Fe2 Ta1 W1 in Fm-3m, No. 225 by PBEsol -> elastic-constant Debye temperature TD 286.7 K
ordered Mg0.5Zn0.5Se in P3m1, No. 156, +1.6% biaxial strain in the (0001) plane, other dimensions held by PBEsol+D3(BJ) -> lowest optical phonon frequency at Γ (imaginary shown as negative) 54.43 cm^-1